Calculated properties

* perovskite CaTiO3 with 1 Ca for Ti and 1 O vacancy in 8 formula units, lowest arrangement found, stress-free: GGA-PBEsol (remark: not checked against measurements) energy relative to 0.875 perovskite CaTiO3 + 0.25 rock-salt CaO 297.7 meV per formula unit